{"formula": "monoclinic Al1 Na1 O3 Rb2", "sg": "C2/m", "xc": "DFT-r2SCAN", "average electron effective mass [mₑ]": 0.42}
{"formula": "orthorhombic In2 Pd1 Zr1", "sg": "Cmcm", "xc": "DFT-r2SCAN", "product of resistivity and electron mean free path along the least favourable axis [×10⁻¹⁶ Ω m²]": 24.3}